Simulation summary

Task: estimate the PBEsol+U result for the (001) surface of TiRuO3 (P21/m) (13.4 Å film).
Answer: electron affinity (EA) 4.3 eV

Task: estimate the DFT (PBEsol) result for Cd incorporated on the Cu sublattice (CdCu) (site 2 of 3) in tetragonal Cu4Ni3Co (P4mm, No. 99) (1 of 16 replaced).
Answer: mean density of states in a window of roughly ±0.4 eV centred on EF 0.874 states/eV per atom, spin polarization near EF -54.61 %, total magnetization of the cell 12.51 μB and highest spin magnetic moment among all atomic sites 1.669 μB

Task: estimate the DFT-LDA result for a neutral As antisite on the Ga site (AsGa) (site 2 of 2) in monoclinic Ga2In6As7Sb (Cm, No. 8) (pure-element reservoirs, 48-atom supercell) (remark: doubtful: it includes the strain energy of another functional's geometry).
Answer: defect formation enthalpy ΔHf 1.6 eV

Q: What does DFT-LDA give for a slab cut parallel to the (10-10) plane of Cd2MgS3 (film thickness ~10 Å, {211}-oriented with respect to the parent cubic axes, Zn in place of the outermost Cd)?
A: The electron affinity (EA) is 5.0 eV.

Task: estimate the DFT (r2SCAN) result for Cu2CrSiSe4 (Fmm2).
Answer: mean density of states in a window of roughly ±0.4 eV centred on EF 0.232 states/eV per atom and spin polarization near EF 92.85 %

Q: What does DFT (PBEsol) give for Sc substituting for Gd (site 1 of 3) in monoclinic Gd2O3 (C2/m) (1 in 12)?
A: The a-axis length is 13.90 Å, the lattice parameter b is 3.527 Å, the cell length c is 8.645 Å and the relative change in volume per atom is -1.758 %.

Task: estimate the hybrid DFT (HSE06) result for the (010) surface of InAlS2 (Ima2) (9.0 Å film).
Answer: ionization potential 5.9 eV

Q: What does DFT (r2SCAN) give for the (100) tetragonal IrFeYSi2 surface (I-4m2, No. 119) (6.0 Å thin film)?
A: The mean distance to the closest neighbouring atom is 2.454 Å, the film thickness measured between the outermost atomic centers is 4.440 Å and the minimum atomic pair distance r_min is 2.295 Å.

Q: What does DFT (PBEsol) give for a neutral Si vacancy (site 2 of 5) in Ge4Si7C (R3) (24-atom cell) (remark: doubtful)?
A: The total magnetization of the cell is 0.327 μB and the highest spin magnetic moment among all atomic sites is 0.059 μB.

Q: What does DFT (r2SCAN) give for tetragonal Ta2TiHfGe2 (I4mm, No. 107)?
A: The a-axis length is 3.827 Å and the cell length c is 14.47 Å.

Q: What does DFT (r2SCAN) give for Ni incorporated on the Li sublattice (NiLi) (site 2 of 2) in orthorhombic GaLi3Cs2O4 (Ibam, No. 72) (1 of 12 replaced)?
A: The substitutional energy is 3.5 eV.

Q: What does r²SCAN+SOC give for In substituting for Sn (site 1 of 3) in AuSn4Sb3 (Pmn21) (1 in 16) (remark: doubtful: it includes the strain energy of another functional's geometry)?
A: The substitutional energy is -0.2 eV.

Task: estimate the rev-vdW-DF2 result for Al substituting for Sn in HfSnTe4 (P3m1) (1 in 4).
Answer: mean density of states in a window of roughly ±0.4 eV centred on EF 0.423 states/eV per atom

Q: What does DFT (r2SCAN) give for a neutral In vacancy defect (VIn) (next to 1 Ag, 6 In and 5 Ni) in trigonal In9AgNi5 (P31m, No. 157) (supercell of 30 atoms)?
A: The average nearest-neighbor outward relaxation at the defect site is -0.085 Å and the max. displacement of host atoms is 0.423 Å.

Q: What does MGGAC give for the (10-10) hexagonal Cu2BaSi surface (P6_3/mmc, No. 194) (10.7 Å thin film)?
A: The mean density of states in a window of roughly ±0.2 eV centred on EF is 0.335 states/eV per atom.

Task: estimate the vdW-DF3-opt2 result for the (110) tetragonal Rh5Mg4Ge surface (P4/mmm, No. 123) (8.6 Å thin film).
Answer: mean density of states in a window of roughly ±0.2 eV centred on EF 0.748 states/eV per atom